Task: estimate the DFT (r2SCAN) result for tetragonal MgCoSb (space group P4/nmm, no. 129).
Answer: average QTAIM atomic volume of Mg 6.3 Å3, average QTAIM atomic volume of Co 15.6 Å3 and average QTAIM atomic volume of Sb 32.6 Å3

Task: estimate the r2SCAN+rVV10 result for cubic Fr2NaCmI6 (space group Fm-3m, no. 225).
Answer: average QTAIM atomic volume of Fr 49.1 Å3, average QTAIM atomic volume of Na 9.4 Å3, average Bader volume of Cm 20.9 Å3 and average QTAIM atomic volume of I 54.3 Å3

Q: What does DFT (r2SCAN) give for orthorhombic RbPtNp2S4 (space group Cmcm, no. 63)?
A: The average QTAIM atomic volume of Rb is 25.6 Å3, the average QTAIM atomic volume of Pt is 22.1 Å3, the average QTAIM atomic volume of Np is 20.5 Å3 and the average QTAIM atomic volume of S is 27.0 Å3.

Task: estimate the r2SCAN+U result for orthorhombic CaMg14FeO16 (space group Pmmm, no. 47).
Answer: average QTAIM atomic volume of Ca 9.7 Å3, average QTAIM atomic volume of Mg 4.6 Å3, average QTAIM atomic volume of Fe 8.9 Å3 and average QTAIM atomic volume of O 14.2 Å3

Q: What does DFT (r2SCAN) give for trigonal K3AgCd2F9 (space group P-3m1, no. 164)?
A: The average QTAIM atomic volume of K is 21.2 Å3, the average QTAIM atomic volume of Ag is 14.5 Å3, the average QTAIM atomic volume of Cd is 13.5 Å3 and the average QTAIM atomic volume of F is 16.2 Å3.

Task: estimate the DFT (r2SCAN) result for cubic beryllium carbide (space group Fm-3m, no. 225).
Answer: average QTAIM atomic volume of Be 1.5 Å3 and average QTAIM atomic volume of C 17.1 Å3

Task: estimate the DFT (r2SCAN) result for triclinic ThV2O7·2H2O (space group P-1, no. 2).
Answer: average QTAIM atomic volume of Th 16.8 Å3, average QTAIM atomic volume of V 7.7 Å3, average QTAIM atomic volume of O 16.6 Å3 and average QTAIM atomic volume of H 1.8 Å3

Q: What does DFT (r2SCAN) give for cubic sodium hexafluoroantimonate (space group Fm-3m, no. 225)?
A: The average QTAIM atomic volume of Na is 8.2 Å3, the average QTAIM atomic volume of Sb is 8.1 Å3 and the average QTAIM atomic volume of F is 17.3 Å3.

Task: estimate the DFT (r2SCAN) result for orthorhombic VRhIr2 (space group Ama2, no. 40).
Answer: average QTAIM atomic volume of V 8.6 Å3, average QTAIM atomic volume of Rh 14.2 Å3 and average QTAIM atomic volume of Ir 15.9 Å3

Q: What does r2SCAN+rVV10 give for trigonal KLiCdSe2 (space group P3m1, no. 156)?
A: The average QTAIM atomic volume of K is 21.2 Å3, the average QTAIM atomic volume of Li is 3.9 Å3, the average QTAIM atomic volume of Cd is 22.2 Å3 and the average QTAIM atomic volume of Se is 40.6 Å3.

Task: estimate the r2SCAN+U+rVV10 result for monoclinic copper(II) tetrachlorogallate (space group P21/c, no. 14).
Answer: average QTAIM atomic volume of Cu 10.9 Å3, average QTAIM atomic volume of Ga 11.1 Å3 and average QTAIM atomic volume of Cl 30.7 Å3

Task: estimate the DFT (r2SCAN) result for orthorhombic Ta2Rh5Pt (space group Pbam, no. 55).
Answer: average QTAIM atomic volume of Ta 12.1 Å3, average QTAIM atomic volume of Rh 15.1 Å3 and average QTAIM atomic volume of Pt 17.3 Å3

Q: What does DFT (r2SCAN) give for orthorhombic Zr3ZnC (space group Cmcm, no. 63)?
A: The average QTAIM atomic volume of Zr is 16.4 Å3, the average QTAIM atomic volume of Zn is 24.5 Å3 and the average QTAIM atomic volume of C is 15.1 Å3.

Task: estimate the r2SCAN+rVV10 result for trigonal Ag3I2Cl (space group P3m1, no. 156).
Answer: average QTAIM atomic volume of Ag 24.9 Å3, average QTAIM atomic volume of I 42.4 Å3 and average QTAIM atomic volume of Cl 29.6 Å3

Q: What does r2SCAN+rVV10 give for hexagonal Y5Sb3 (space group P63/mcm, no. 193)?
A: The average QTAIM atomic volume of Y is 20.0 Å3 and the average QTAIM atomic volume of Sb is 39.5 Å3.

Q: What does DFT (r2SCAN) give for tetragonal Mg2SeS (space group P-4m2, no. 115)?
A: The average QTAIM atomic volume of Mg is 6.6 Å3, the average QTAIM atomic volume of Se is 44.3 Å3 and the average QTAIM atomic volume of S is 40.2 Å3.